DFT results

According to r2SCANh, AlSiSe (C2/m) has a computed band-gap energy of 1.89 eV. According to hybrid DFT (HSE06), the RbAg3Se2(100) surface (C2/m) (thickness t = 15.0 Å) has a computed band-gap energy of 0.76 eV.